First-principles data

When a Mg atom (bonded to 3 C, and to 3 Co of the surface) of intact adsorbed MgCp2 on bare Co(0001) (coverage 1.19 per nm²) is calculated with r2SCAN+rVV10 (remark: partly dissociated, with a bond stretched by over 18%; at best metastable, as a reacted form is lower), the distance from Mg to its nearest bonded C neighbour is 2.31 Å, the max. Mg-C bond distance is 2.43 Å, the minimum Mg–Co bond distance to the substrate is 2.60 Å, the Mg-Co bond length to surface (max) is 2.79 Å and the height z (z = 0 at the top heavy atom of the adsorbate-free surface) is 2.2 Å.